ωB97X-D3(BJ) predicts that the reactant complex of the gas-phase ligand exchange PtH(CH3)2Cp + BH3 → PtH2(CH3)Cp + BH2CH3 (singlet) has a Pt-C internuclear distance for the bond broken in going from reactants to products of 2.06 Å, a Mayer bond order of the Pt–C bond broken in the reaction of 0.96, a B-H internuclear distance for the bond broken in going from reactants to products of 1.20 Å, a Mayer bond order of the B–H bond broken in the reaction of 0.98, a Pt–H separation for the bond created by the reaction of 2.87 Å and a Mayer bond index of the Pt-H bond that the reaction creates of 0.00.